Within rVV10, AlGaSnI6 (space group R3) is found to have a hole eff. mass (directional harmonic avg.) of 1.452 mₑ, a VRH shear modulus G of 6.49 GPa, a Young's modulus (Voigt–Reuss–Hill average) of 16.74 GPa, an elastic modulus C11 of 26.06 GPa, an elastic modulus C12 of 8.86 GPa and an elastic modulus C13 of 7.38 GPa.
Ir2VTaO8 (space group Immm) (under biaxial strain of +1% in the (001) plane) was studied in PET-OMat-S (machine-learned potential), where its average volume per atom equals 11 Å^3/atom.
ZnPb3S4 (space group P4/mmm) (fixed Pb3SnS4 cell) was studied in r2SCAN, where its average nearest-neighbour interatomic distance equals 2.640 Å and its average of the 6 shortest interatomic distances from the Zn site equals 2.773 Å.
Within r2SCAN, hexagonal hafnium diboride is found to have a ρ(300 K) of 5 uOhm cm. As measured, it has a resistivity of 11 μΩ cm.